Calculated properties

Calculations on Ba2SrCaP2O (Immm, orthorhombic) with HSE06 yield a calculated band gap of 1.11 eV.

With PBEsol, we obtain for TaCoAg (Cmcm, orthorhombic) (-1.6% uniaxial strain along [010]) a calculated band gap of 0.00 eV.

Calculations on K2Cu2TiSe4 (C222, orthorhombic) with PBEsol yield an energy of formation of -0.95 eV per atom.

With r2SCAN, we obtain for La2BiAs (P4/mmm, tetragonal) (at 1.5 GPa) a volume of 32.6 Å³ per atom.

With PBEsol, we obtain for Pu4As3P (Pm-3m, cubic) (+1.5% biaxial strain in the (001) plane, other dimensions held) a density of states within about 0.2 eV of the Fermi level of 3.663 states/eV per atom, a spin polarisation near the Fermi level of 98.16 %, a largest spin moment on one atom of 4.653 μB, an energy relative to the unstrained cell of 8.094 meV/atom and a mean in-plane stress, positive in tension of 3.360 GPa.

Calculations on C23H11F5O2S2 (P-1, triclinic) (at 1 GPa) with HSE06+D3(BJ) yield a calculated band gap of 2.37 eV.

Calculations on LaRhNiSnSb (P4/nmm) with PBEsol yield an energy of formation of -0.79 eV per atom.

With PET-MAD-S 1.6+D3(BJ) (machine-learned potential), we obtain for CdHg2ZnTe4 (P-4m2) a shear modulus (Hill average) of 14.71 GPa, a Young's modulus (Hill average) of 39.65 GPa, an elastic constant C11 of 66.64 GPa, an elastic constant C12 of 24.55 GPa, an elastic constant C13 of 38.11 GPa and an elastic constant C33 of 56.70 GPa.

Calculations on K2ZrTaO6 (Fm-3m, cubic) (+2.25% biaxial strain in the (001) plane, other dimensions held) with r2SCAN yield a density of states within about 0.2 eV of the Fermi level of 0.549 states/eV per atom, an energy relative to the unstrained cell of 17.60 meV/atom and a mean in-plane stress, positive in tension of 8.563 GPa.

With r2SCAN, we obtain for Mn4NiC2As (P-6m2, hexagonal) an energy of formation of -0.03 eV per atom.

With mBEEF, we obtain for Ti3Fe4Sn (P4/mmm, tetragonal) a reflectance at 589 nm of 56.19 %, a refractive index at 589 nm of 5.262, an extinction coefficient at 589 nm of 2.972, a refractive index at 193 nm of 1.299 and an extinction coefficient at 193 nm of 2.344.

Calculations on Ni5Al6 (Immm) (-1% biaxial strain in the (001) plane) with r2SCAN yield a lattice constant a of 3.959 Å, a lattice constant b of 5.703 Å, a lattice constant c of 12.00 Å, a density of 5.583 g/cm³, a mean distance to the nearest neighbour of 2.441 Å and a shortest distance from Ni to its first shell of neighbours of 2.422 Å.

With PBEsol+D3(BJ), we obtain for Cu3InO6 (Cmmm, orthorhombic) (remark: doubtful: the smearing may have much effect on the result) a net moment of 0.00 μB per atom.

Calculations on MnCo2Ge (Fm-3m) with PBEsol yield a volume of 11.3 Å³ per atom.

Calculations on TaNb2W3Al2 (C2, monoclinic) with optB88-vdW yield a density of states within about 0.2 eV of the Fermi level of 1.017 states/eV per atom.

Calculations on Mg6TiO8 (Fm-3m, cubic) (+2% uniaxial strain along [001]) with PBEsol yield a lowest optical phonon at the zone centre (negative if imaginary) of 176.1 cm⁻¹.